DFT results

freestanding monolayer h-BN with Au substituted at the N site
functional: DFT-HSE06
remark: such sites, shapes and spins missed their lab check
overall spin moment when the charge is 0: 0.0 μ_B
Au–B bond length to the nearest neighbor (q = 0): 2.06 angstrom
Bader charge of the Au atom in charge state 0: -0.47 e
overall spin moment when the charge is -1: 1 μ_B
Au–B bond length to the nearest neighbor (q = -1): 2.07 angstrom
Bader charge of the Au atom in charge state -1: -0.70 e

gas-phase dissociative ionization e⁻ + Nb(NtBu)F3 → Nb(NtBu)F2⁺ + F + 2 e⁻
functional: B2GP-PLYP-D3(BJ)//ωB97X-D3(BJ)
remark: not checked against measurements
thermochemical reaction threshold ΔE(0 K): 13.72 eV

peroxo species hosting self-trapped holes (charge state +2) in amorphous In-Ga-Zn-O (cation composition 3:1:1), on atoms within a few Å of an O site at the top of the valence band, originally bonded to Zn at 1.87 Å, Ga at 1.92 Å, In at 2.03 Å, Fermi level at the conduction band minimum, against the perfect film
functional: DFT-HSE06
remark: a learned potential made the glass; not checked against measurements, and a related check on crystals missed; one site in one model
defect formation energy, q = +2: 2.13 eV

LiNbO3-type LiTaO3, phosphorus incorporated on the oxygen sublattice
functional: DFT-HSE06
remark: the host's gap is unsure; not checked against measurements
(3+/5+) thermodynamic transition level above the valence band edge: 3.14 eV
(3+/5+) thermodynamic transition level below the conduction band edge: 2.35 eV
(1-/3+) thermodynamic transition level above the valence band edge: 4.04 eV
(1-/3+) thermodynamic transition level below the conduction band edge: 1.44 eV

the gas-phase reaction Zr(OMe)4 + NH3 → Zr(NH2)(OMe)3 + MeOH
functional: transition-state theory on ωB97M(2)//PBE0-D3(BJ)
remark: not checked against measurements; the saddle lies below the separated products; the barrier from the reactants' complex may be much higher
log10 of the rate per molecule in s⁻¹ at a co-reactant partial pressure of 100 Pa and 200 °C: -1.9
log10 of the rate per molecule in s⁻¹ at a co-reactant partial pressure of 100 Pa and 300 °C: -0.9
log10 of the rate per molecule in s⁻¹ at a co-reactant partial pressure of 100 Pa and 400 °C: -0.2

polar orthorhombic (Pca21) ZrO2 with Ba on 9.38% of the cation sites and compensating vacancies on 4.69% of the O sites, stress-free, one quasi-random Zr29Ba3O61 cell, single domain, axis 1 the long one and 3 along the polarization as counted from fluorite
functional: DFT-HSE06
remark: not checked against measurements; the polar phase is strongly distorted
piezoelectric stress coefficient e33: -1.01 C m⁻²
piezoelectric stress coefficient e31: -0.44 C m⁻²
piezoelectric stress coefficient e32: -1.10 C m⁻²
piezoelectric stress coefficient e15: 0.15 C m⁻²
piezoelectric stress coefficient e24: 0.38 C m⁻²

vitreous InGaZnO4, reaction Ga-O + HF → Ga-F + H-O of one molecule with one Ga-O bond, one typical site, d(Ga–O) = 1.84 Å, ∠Ga–O–X = 104°, 121° and 135° to this bond, attacked Ga coordination 4 O, leaving O coordination 2 Ga + 2 In
functional: r2SCAN+rVV10
remark: a learned potential made the glass; other bonds change too; the molecule falls apart with no barrier; the attacked bond doesn't fully break
ΔE_ZPE for the reaction (starting from the free gas and the empty glass): 0.11 eV

V_O near the a-SiO2/a-InGaZnO4 interface, site in the amorphous InGaZnO4 film, 2.2 Å off interface 1, bonds to 1 gallium, 1 indium and 1 zinc
functional: HISS
remark: one site in one model; the glass itself may hold the carrier; a lower structure may be missing; the same calculation in HSE06 missed its lab check
(+2/0) charge transition level above the VBM of amorphous InGaZnO4: 3.15 eV

parallel WS2 bilayer at 50% of the in-plane displacement from AbA BcB to AbA CaC, stacking listed bottom to top, anions in uppercase, under an out-of-plane electric field D/ε0, positive pointing up, fixed atomic positions
functional: DFT (LDA)
remark: not checked against measurements
stacking energy relative to AbA BcB in an external electric field of -2 V/nm: 18.30 meV per unit cell
stacking energy relative to AbA BcB in an external electric field of -1 V/nm: 17.95 meV per unit cell
stacking energy relative to AbA BcB in an external electric field of -0.4 V/nm: 17.72 meV per unit cell
stacking energy relative to AbA BcB in an external electric field of 0 V/nm: 17.58 meV per unit cell
stacking energy relative to AbA BcB in an external electric field of 0.4 V/nm: 17.42 meV per unit cell
stacking energy relative to AbA BcB in an external electric field of 1 V/nm: 17.19 meV per unit cell

2H-MoSe2, hafnium incorporated on the molybdenum sublattice, chemical potentials referenced to the elemental phases
functional: DFT-HSE06
remark: a lower state may be missing; a hybrid suits this metal reservoir poorly; not checked against measurements
formation energy in the 0 charge state with the Fermi level at the valence band maximum: -0.67 eV

SiH4 adsorbed on Si-terminated hexagonal MoSi2(10-11)
functional: rev-vdW-DF2
zero-point energy change on adsorption (ΔZPE): 0.02 eV
q_Bader(ads): -0.02 e
adsorbate-induced work function change, one adsorbate per 1.07 nm²: -0.07 eV
highest unscaled harmonic adsorbate frequency ω_max: 2178 cm^-1

Gd/Ta co-substituted rutile TiO2 (1 Gd and 1 Ta per 8 f.u., each replacing one Ti), lowest-energy configuration found, relaxed to zero stress, space group P1, parent rutile axes with a ≤ b
functional: r2SCAN+rVV10
remark: not checked against measurements; the cell is polar, so this may be a frozen ferroelectric's response; undoped rutile TiO2 comes out much too soft; includes local shifts around the defects
ionic polarization calculated from formal charges: 5.0 μC cm⁻²

isolated neutral Ar–Xe diatomic system, lowest electronic state found, relative to the separated-atom limit
functional: scalar-relativistic MP2
remark: the same calculation in r2SCAN missed its lab check on noble gases' repulsion below 80 eV
interatomic potential energy U(r) at r = 0.9 Å: 272.7 eV
interatomic potential energy U(r) at r = 1 Å: 190.9 eV
interatomic potential energy U(r) at r = 1.1 Å: 135.3 eV
interatomic potential energy U(r) at r = 1.2 Å: 95.93 eV
interatomic potential energy U(r) at r = 1.3 Å: 67.80 eV
interatomic potential energy U(r) at r = 1.4 Å: 48.82 eV

Al0.67Sc0.33N, layered hexagonal, buckling suppressed by constraint, B dopant on 4.17% of cation sites, zero external stress, random alloy modelled by one Al30Sc16B2N48 SQS
functional: r2SCAN+rVV10
remark: not checked against measurements
lattice parameter a: 3.400 angstrom
unit-cell parameter c: 4.342 angstrom

HfI4 adsorbed on W(110), with half a layer of O in threefold hollows (2×1), coverage 0.88 per nm², intact
functional: r2SCAN+rVV10
total Bader charge summed over the adsorbate atoms, net of nuclear charge: 0.39 e
work function change upon adsorption: -0.12 eV

amorphous In-Ga-Zn oxide (In:Ga:Zn = 4:2:3), O atom (neighbours In at 2.10 Å (which has 5 O), In at 2.11 Å (5 O), In at 2.17 Å (6 O); H at 2.09 Å; 2.09 Å from the defect) at interstitial H (charge 0; as H on metal; nearest metals Zn at 1.8 Å, Ga at 2.6 Å, Zn at 2.8 Å, In at 2.8 Å and In at 3.1 Å)
functional: LAK on r2SCAN geometries
remark: a learned potential made the glass; the structure isn't a minimum in HSE06; this form is never the stable one in HSE06
s contribution to the local spin moment in the PAW sphere: 0.006 electrons
on-site p spin magnetisation within the PAW radius: 0.094 electrons

polar orthorhombic (Pca2_1) ZrO2, La on 3.12% of cation sites, Gd on 3.12% of cation sites, compensating O vacancies on 1.56% of O sites, zero stress, single Zr30LaGdO63 SQS, homogeneous polarization switching via Pbcm, O ions crossing the cation planes
functional: r2SCAN+rVV10
remark: 4f levels left out
saddle-point volume per cation site: 33.65 Å^3
theoretical bandgap energy (at the transition state): 3.80 eV

product complex of the gas-phase protolysis Cu(dmap)2 + HCl → Cu(dmap)Cl + Hdmap, doublet; Hdmap: 1-dimethylamino-2-propanol, dmap: 1-dimethylamino-2-propoxide
functional: PW6B95-D3(BJ)//ωB97X-D3(BJ)
remark: not checked against measurements
enthalpy at 298 K with respect to the infinitely separated reactants: -120.3 kJ mol⁻¹

amorphous In-Ga-Zn oxide (In:Ga:Zn = 1:3:2), H atom (neighbours Zn at 1.79 Å (which has 4 O), Ga at 1.95 Å (5 O); nearest O at 2.37 and 2.49 Å) at interstitial H (charge 0; as H on metal; nearest metals Zn at 1.8 Å, Ga at 1.9 Å, Ga at 2.8 Å, Ga at 2.8 Å and Zn at 3.1 Å)
functional: HSE06 on r2SCAN geometries
remark: a learned potential made the glass; this form is never the stable one in HSE06
s contribution to the local spin moment in the PAW sphere: 0.223 electrons

Au(111) with 0.9 Cl per nm² on its terrace, etch step *Au + *Cl → AuCl(g) (the Au is an adatom, and takes Cl from the terrace), 1.16 nm² cell
functional: r2SCAN+rVV10
remark: not checked against measurements
ΔE_rxn including desorption of the products: 2.55 eV
E_rxn to the adsorbed product state: -0.21 eV
energy to desorb the gaseous product: 2.76 eV

pristine Mo(110), reaction SiH3(NiPr2) → SiH2(NiPr2)* + H* (SiH3(NiPr2) = (diisopropylamino)silane) at a full inhibitor layer of aniline (bound by aniline → C6H6N* + ½ H2; 2.6 per nm²), less one molecule per cell,, cell footprint 1.54 nm²
functional: rev-vdW-DF2//r2SCAN+rVV10
remark: not checked against measurements; from a constrained structure, not a true saddle; the true top may be higher
energy of the transition state with respect to the separated reactants: -2.97 eV
ΔE‡ (from the adsorbed state): 0.18 eV

free-standing (001) slab of tetragonal (P42/nmc) Hf0.5Zr0.5O2 with 6 cation layers, indexing cell: 3.6 × 3.6 × 5.2 Å, cation order: alternating Hf/Zr planes, H2O coverage: 3 per 26 Å² cell on each face
functional: HSE06 on r2SCAN+rVV10 geometries
remark: not checked against measurements; the film left that phase as it relaxed, and what it became depends on the search; some molecules are loosely bound and turn easily; sensitive to the arrangement of H
magnitude of the vacuum-level step across the film: 0.00 eV

amorphous In-Ga-Zn oxide (In:Ga:Zn = 10:1:1), O atom (bonded to 2 In and 1 Ga; 3.73 Å from the defect) at an O vacancy (charge 0; the missing O was bonded to 4 In; nearest metals In at 1.7 Å, In at 2.3 Å, In at 2.6 Å, In at 2.7 Å and Ga at 3.4 Å)
functional: HSE06 on r2SCAN geometries
remark: such values missed their lab check; a learned potential made the glass; it may ionize in a larger cell
C_Q(¹⁷O): 4.65 MHz

O in place of one Rh atom 0.2 Å below the Al/Rh-terminated RhAl(110) surface, O relaxes off the site
functional: rev-vdW-DF2
remark: this method missed its lab check on pure metals; metastable, as the impurity lies lower away from the site
reaction energy for substituting O for Rh, consuming H2O(g) and releasing H2(g) and Rh(s): 1.53 eV